Simulation summary

SrYMg6 intermetallic (Amm2) by r2SCAN meta-GGA => hyperbolic bandwidth 0.00 eV, absorptive part ε_2 of the interband dielectric function averaged from 800 to 2500 nm 40
HMoO2 (P2_1/m) by r2SCAN+U+rVV10 => average atomic basin volume of molybdenum from Bader analysis 13.3 Å3, average atomic basin volume of oxygen from Bader analysis 13.5 Å3, average atomic basin volume of hydrogen from Bader analysis 1.3 Å3
Cd2La2O2PSb (P4mm) by r2SCAN meta-GGA => calculated smallest direct gap including spin–orbit coupling (SOC) 1.06 eV
MgNiRuGa (Pmmm) by r2SCAN meta-GGA => Fermi-level density of states 0.35 per eV per atom
CrO6SbZn2 (P2_1/m) by r2SCAN+U => bulk modulus divided by modulus of rigidity 2.07, longitudinal sound velocity 7.15 km s⁻¹, shear wave velocity 3.87 km s⁻¹, mean sound velocity v_m 4.32 km s⁻¹, Debye characteristic temperature 593 K, minimum lattice thermal conductivity κ_min 1.8 W m-1 K-1
Sc5Mg2Fe2 intermetallic (Cmce) by r2SCAN meta-GGA => Fermi-level density of states 0.70 per eV per atom
Ca2CoB10 (calcium cobalt boride) (Pbam) by r2SCAN meta-GGA => V_zz at the Ca nucleus 1.24 ×10²¹ V/m², (V_xx − V_yy)/V_zz at the Ca site 0.53, Ca quadrupolar coupling constant C_Q (absolute value) 1.22 MHz, max. NQR freq. (Ca) 0.254 MHz, V_zz at the Co nucleus -10.4 ×10²¹ V/m², (V_xx − V_yy)/V_zz at the Co site 0.10
CuHfInSTe2 (Cmcm) by r2SCAN + SOC => SOC-induced valence-band spin splitting 0.00 meV, VB spin-splitting coefficient α 0.00 eV Å, spin-orbit-induced spin splitting in the conduction band 0.00 meV, k-linear conduction-band spin-splitting coefficient 0.00 eV Å